According to HSE, the neutral K self-interstitial (K<sub>i</sub>) in F<sub>6</sub>K<sub>2</sub>Zr (space group C2/c, No. 15) (54-atom simulation cell) has a displacement d<sub>max</sub> of the most displaced host atom of 0.908 Å.
At the PBEsol+D3 level, a (010) slab of BaMgSi (space group Pnma, No. 62) (film thickness 4.8 Å) shows a valence band maximum below the vacuum level of 1.21 eV.
At the r²SCAN level, a neutral Au vacancy (4-fold site) in Ba2Au3Ga4Ge (space group P-4m2) (30-atom cell, from the pure elements) shows an E<sub>form</sub> of 0.81 eV.
According to r²SCAN+D3(BJ), P2S3 (space group Pmn21) has an electron effective mass m* of 1.32 m_e.
At the GAM level, Zr incorporated on the Mo sublattice (Zr<sub>Mo</sub>) in MoN (space group P3m1, No. 156) (site fraction 1/18) (remark: doubtful: it includes the strain energy of another functional's geometry) shows a substitution energy of -2.53 eV.
At the r²SCAN level, the neutral Hf vacancy (V<sub>Hf</sub>) (12-fold site) in Hf<sub>2</sub>OZr<sub>2</sub> (space group P4/mmm, No. 123) (40-atom simulation cell, with respect to the elemental phases) shows an E<sub>form</sub> of 2.84 eV.
At the GGA-PBEsol level, Au incorporated on the Mg sublattice (Au<sub>Mg</sub>) in H<sub>6</sub>IrMgNa (space group F-43m, No. 216) (site fraction 1/4) shows a calculated largest gap near E<sub>F</sub> of 2.613 eV and a calculated energy gap between occupied and unoccupied states of 0.000 eV.
At the HSE03 level, a (100) slab of AuCaCuGe<sub>2</sub> (space group I-4m2, No. 119) (film thickness 8.5 Å) shows a calculated E<sub>g</sub> of 0.00 eV.
At the HSE level, a (001) slab of Pd<sub>4</sub>Ti<sub>4</sub>Zn (space group I4/mmm, No. 139) (film thickness 3.8 Å) shows a calculated E<sub>g</sub> of 0.00 eV.
At the GGA-PBEsol level, Ir incorporated on the Pb sublattice (Ir<sub>Pb</sub>) in beta-OPb (site fraction 1/16) (remark: doubtful) shows a calculated largest gap near E<sub>F</sub> of 0.453 eV. When undoped OPb (orthorhombic, Pbcm) is measured, the band gap is 2.7 eV (indirect).
According to rVV10, Br<sub>2</sub>Cl<sub>6</sub>MoW (space group Imm2, No. 44) has a calculated E<sub>g</sub> of 0.00 eV.
At the HSE level, a (010) film of CrRh2 (about 14 Å thick ({10-10} on the underlying hexagonal axes), with Ir for the outermost Rh) shows a calculated E<sub>g</sub> of 0.00 eV.